Simulation summary

At the DD-r²SCANH with spin-orbit coupling level, Cs2In2O3 [R32] shows a calculated VBM–CBM gap of 3.08 eV.
At the r²SCAN level, BiIr2HfScTe [I-4] shows a mean atomic volume of 21.5 Å^3/atom.
According to strained cells' stresses (r²SCAN), PdBr2 [Pnnm] (temperature: 600, bands: hse06, carriers: electrons, doping: 19) has a longitudinal modulus M passed to AMSET of 20 GPa.
According to r²SCAN+U, NiMgO2 [R-3m] (temperature: 300) has a relative weight of four-phonon processes in the scattering of heat-conducting phonons at 300 K (r2SCAN+U Boltzmann transport) of 5.9 % and a MFP above which phonons contribute half of κL at 300 K from the Boltzmann transport equation with r²SCAN+U of 44.5 nm.